First-principles data

1. RuIr5 in Cmmm, +3% biaxial strain in the (001) plane, other dimensions held: PBEsol electronic DOS in a window of about ±0.2 eV centered on the Fermi energy 0.953 states/eV per atom, strain energy per atom 63.27 meV atom⁻¹, avg. in-plane stress (+ = tension) 22.36 GPa